Computed values

CdHg2Zn2Se5 (F222), Sb substituting for Se (next to 2 Hg and 2 Zn), 1 in 15 by BEEF-vdW (remark: doubtful: it includes the strain energy of another functional's geometry) => substitutional energy 1.67 eV
ScHfN (P3m1), neutral Hf-on-Sc antisite defect, 27-atom supercell, referenced to the pure elements by r²SCAN => ΔE_f 0.08 eV
(11-20) MgScAu2 surface (P63/mmc), 11.3 Å slab by vdW-DF2 => theoretical band gap 0.00 eV
HfTi2O (Cmmm), (100) surface, 4.6 Å film by r²SCAN => average distance from each atom to its closest neighbor 2.136 angstrom, distance between the top and bottom atomic planes of the slab 2.660 angstrom, closest atom–atom distance 2.070 angstrom
tetragonal spinel ZnV2O4, vanadium-site Mo, substituted fraction x = 1/8 by HSE (remark: doubtful: the cell isn't fully relaxed) => density of states N(E) averaged over approximately E_F ± 0.4 eV 0.001 states/eV per atom, total magnetic moment per cell 1 μB, highest spin magnetic moment among all atomic sites 1.816 μB
(100) Hf3Al2 surface (P42/mnm), 3.7 Å slab by GGA-PBEsol => surface energy σ 2.17 J/m2
BaRhBiO6 (P312) by r²SCAN => theoretical band gap 0.00 eV
ScHfRuNi (F-43m), Ru-site Mn, substituted fraction x = 1/8 by r²SCAN => substitutional energy 1.77 eV
(10-10) Zn2Al7 surface (P-31m), 4.2 Å slab by HSE (remark: doubtful: it includes the strain energy of another functional's geometry) => surface energy σ 0.96 J/m2
MgHf3Pd4 (P4/mmm), neutral Hf vacancy defect (site 1 of 3), 32-atom supercell, referenced to the pure elements by r2SCAN+rVV10 (remark: doubtful: it includes the strain energy of another functional's geometry) => ΔE_f 1.63 eV
Rb2Au2SeTe (Amm2), (010) surface, 14.0 Å film by r²SCAN (remark: doubtful: the cells may differ in a second way, such as a distortion that only some of them made, so their differences needn't come from the stated change) => surface energy σ 0.15 J/m2
LaCuO2 (P63/mmc), La-site Lu, substituted fraction x = 1/8 by GGA-PBEsol => substitutional energy 0.19 eV
(110) tetragonal molybdenum(IV) oxide surface, 13.1 Å slab by r²SCAN => surface energy σ 1.22 J/m2
La2ScZn (P4mm), (110) surface, 10.0 Å film by HSE (remark: doubtful: it includes the strain energy of another functional's geometry) => surface energy σ 0.81 J/m2
(010) Rh4NiZn surface (C2/m), 11.8 Å slab by PET-OMat-S (machine-learned potential) => surface energy σ 2.33 J/m2
CuAsO2 (P-1) by LDA+U => theoretical band gap 1.53 eV